Formula  System  Functional  Remark  Result
amorphous phase of InGaZnO4 (270 K/ps quench)  O atom (of a hydroxyl; neighbours Ga at 1.93 Å (which has 4 O), In at 2.35 Å (6 O); H at 0.975 Å; 0.97 Å from the defect) at interstitial H (charge +1; as a hydroxyl; nearest metals Ga at 2.4 Å, In at 2.6 Å, In at 2.8 Å, Zn at 2.9 Å and Ga at 3.1 Å)  HSE06 ΔSCF on r2SCAN geometries  a learned potential made the glass; without the cell's charged background, about 0.2 eV higher per unit of positive charge  EB(O 1s) − ⟨EB(O 1s, defect-free film)⟩ 1.96 eV
α-quartz O2Si  H interstitial defect (H_i), charge 0, spin 1/2, about C2 symmetry, nucleus: O with 2 Si at 1.61 Å, 2.72 Å from the atom with the most spin, mean of 2 alike  HSE  this charge is never the stable one  principal component of A(¹⁷O) with the smallest absolute value 0.32 MHz; intermediate-magnitude principal value of the ¹⁷O hyperfine tensor 0.37 MHz; principal component of A(¹⁷O) with the largest absolute value -5.21 MHz; core-polarisation term of the isotropic ¹⁷O HFCC 1.19 MHz